lone W adatom on the Bi-alloyed Cu(111) surface, with Bi in 25% of top-layer sites; r2SCAN+rVV10 (remark: the adatom is metastable, as it's lower once it enters or rearranges the surface; functionals disagree on its spin; the added element's arrangement is assumed); shortest distance to an Cu atom at the most stable adsorption site 2.50 Å; height above the topmost atom of the clean surface at the most stable adsorption site 0.93 Å; Bader charge in the most favourable adsorption site 0.30 e; magnitude of the Hirshfeld atomic spin population N↑ − N↓ of the adatom at the minimum-energy site 1.44 Bohr magnetons